[rSCAN] MgCd3Zn4O8 (P3m1, No. 156), substitutional nickel on the zinc site (site 2 of 2), with 25% nickel: M_tot per cell = 2.074 μB, maximum site-projected spin moment = 1.543 μB
[r2SCAN] Heusler TiRu2Al (Fm-3m, No. 225), substitutional manganese on the titanium site, 1/8 substitution: M_tot per cell = 1.557 μB, maximum site-projected spin moment = 3.040 μB
[r2SCAN] AlP (I-4m2, No. 119), substitutional lead on the aluminum site, -2% biaxial strain in the (001) plane, 1/16 doping (remark: doubtful): M_tot per cell = 0.926 μB
[PBE] HfZrSi2O8 (I-4m2, No. 119), neutral silicon vacancy (site 1 of 2), calculated in a cell of 36 atoms: M_tot per cell = 4 μB, maximum site-projected spin moment = 0.693 μB